{"compound": "TiZnN2", "space_group": "I-42d", "system": "shear strain of +3.38% between the [001] and [100] directions", "method": "WC", "computed band gap [eV]": 1.64}
{"compound": "Nb2Si", "space_group": "P-62m", "method": "WC", "density of states within about 0.2 eV of the Fermi level [states/eV per atom]": 0.935}